Computed values

MgCd3Te4 [P-4m2] by DFT (PBEsol) => volume 34.0 Å^3/atom
AgIn8Bi2 [C2/m], -2.4% biaxial strain parallel to (100) by DFT (PBEsol) => volume 25.9 Å^3/atom
RbKH2I4 [I422], I422 order with 100% unlike pairs by DFT (PBEsol) => volume 35.2 Å^3/atom
CoAgAu5 [R3m] by EAM (force field) => volume 16.1 Å^3/atom